Simulation summary

orthorhombic SrIr2B2 in Fddd, no. 70 by r²SCAN -> optical reflectivity R at 450 nm 41 %, optical reflectivity R at 550 nm 40 %, optical reflectivity R at 633 nm 41 %, optical reflectivity R at 650 nm 41 %
orthorhombic TiCoNiPt in Pmmm, no. 47 by r²SCAN -> optical reflectivity R at 450 nm 67 %, optical reflectivity R at 550 nm 68 %, optical reflectivity R at 633 nm 67 %, optical reflectivity R at 650 nm 67 %